- monoclinic ZrO2 (P21/c), Cl on O's site next to Hf on Zr's site, charge 0, spin 1/2, on the O site with 3 Zr at a mean 2.09 Å, about C1 symmetry, nucleus: Zr with 7 O at 2.06 to 2.30 Å, 3.3 Å from the atom with the most spin: PBEsol on HSE06 geometries (remark: not checked against measurements) CQ(⁹¹Zr) -19.7 MHz